| Formula | System | Functional | Remark | (+2/+1) charge transition level above the VBM of amorphous In2O3 [eV] |
|---|---|---|---|---|
| missing In atom with 3 H atoms added, near the boundary of amorphous HfO2 on amorphous In2O3 | 3.0 Å into the amorphous In2O3 from interface 1 | HISS | one site in one model; a metastable level in HSE06; the glass itself may hold the carrier; the same calculation in HSE06 missed its lab check | 2.58 |